DFT results

With HISS, we obtain for near-interfacial V_O defect with one S atom added, a-La2O3 on a-SiO2 (1.8 Å into the amorphous La2O3 from interface 1) (remark: one site in one model; a metastable level in HSE06; the defect moves or rebonds away from this site; includes a wider rearrangement of the stack; its depth differs with its charge; the same calculation in HSE06 missed its lab check) an ε(+1/0) − E_VBM, a-La2O3 of 1.77 eV.